Simulation summary

According to r²SCAN+rVV10, the reaction BH3(g) → BH2* + H* (dissociative adsorption) at the two atoms of one dimer (bare Ge and bare Ge) on adsorbate-free Si(001)-(2×1) (2.36 nm² cell) has a ΔZPE‡ (transition state minus adsorbed state) of -0.05 eV, a change in the transition-state energy on including ZPE, versus separated reactants of 0.04 eV, a ZPE correction to the adsorption energy of the unreacted adsorbed state of 0.09 eV and a zero-point energy correction to the reaction energy from the separated reactants to the product of 0.07 eV. At the r²SCAN level, an O atom (bonded to 3 In and 1 Zn; to 2 In and 2 Zn without the defect; 3.19 Å from the defect) at interstitial H (charge -1; as a hydroxyl; nearest metals Zn at 2.4 Å, Zn at 2.4 Å, In at 2.6 Å, In at 2.7 Å and In at 2.9 Å) in a-InGaZnO (In:Ga:Zn = 3:1:2) (remark: not checked against measurements; a learned potential made the glass; the structure isn't a minimum in HSE06; it may ionize in a larger cell; metals trap two of the electrons, and in HSE06 such forms are almost never as stable as charge +1; includes a lasting rearrangement of the glass; without the cell's charged background, about 0.2 eV higher per unit of positive charge; with the core hole its sign may differ) shows an initial-state contribution to the O 1s binding energy shift from the average over O atoms in the defect-free film of -0.18 eV and an initial-state O 1s core-level binding energy shift relative to the same atom in the defect-free structure of -0.32 eV. At the transition-state theory with Eckart tunneling on PBE0-D3(BJ)//ωB97X-D3(BJ) level, the gas-phase silylation reaction AlH(CH$_3$)$_2$ + SiH$_4$ → Al(SiH$_3$)(CH$_3$)$_2$ + H$_2$ (remark: not checked against measurements) shows a log₁₀ of the rate coefficient in cm³ molecule⁻¹ s⁻¹ at 100 °C in the high-pressure limit of -24.0, a log₁₀ of the rate coefficient in cm³ molecule⁻¹ s⁻¹ at 200 °C in the high-pressure limit of -21.7, a log₁₀ of the rate coefficient in cm³ molecule⁻¹ s⁻¹ at 300 °C in the high-pressure limit of -20.2 and a log₁₀ of the rate coefficient in cm³ molecule⁻¹ s⁻¹ at 400 °C in the high-pressure limit of -19.0. According to RPBE//r²SCAN+rVV10, the reaction Cu* + 2 Cl* + CO(g) → Cu vacancy + CuCl2(CO)(g) at a top Cu atom (originally bonded to 4 Cl) on CuCl$_2$(001) (1.67 nm² cell) (remark: not checked against measurements; a lower magnetic state may exist; its electronic state is in doubt) has an energy of the overall reaction per atom removed of 0.81 eV.